DFT results

The (11-20) surface of HfTi3 (P6/mmm) was studied in r²SCAN+rVV10, where its surface energy equals 2.4 J/m².
orthorhombic Y$_5$Co$_5$Ga (Cmcm, No. 63) was studied in r2SCAN, where its density equals 6.16 g/cm³, its energy above competing phases equals 51 meV/atom, its cohesive energy equals 4.47 eV/atom and its states at Fermi level equals 0.61 per eV per atom.
Within HSE06, I-copper(I) tetrathiomolybdate is found to have a theoretical least direct gap of 2.25 eV and a theoretical band gap with spin-orbit coupling of 1.89 eV.
cubic AgCo$_2$Te$_4$ (Fd$\bar{3}$m, No. 227) was studied in r2SCAN, where its shear modulus equals 23 GPa and its Young's modulus equals 63 GPa.
monoclinic OsAsSe (P2$_1$/c, No. 14) was studied in r2SCAN, where its shear modulus equals 113 GPa and its Young's modulus equals 277 GPa.
Mg on Sb's site in Sb2Se2S (R-3m) was studied in the study of a defect (r²SCAN+rVV10, against HSE06's band edges), where its defect's formation energy in mid-gap, under the growth that favours it equals -0.12 eV.
Within r²SCAN+rVV10, rhombohedral Sc$_3$Te$_2$S$_2$ (R$\bar{3}$m, No. 166) is found to have a bulk modulus of 42 GPa.
Within r²SCAN+U+rVV10, the (001) surface plane of rhombohedral AlVO$_3$ (R$\bar{3}$, No. 148) is found to have a surface energy of 2.0 J/m².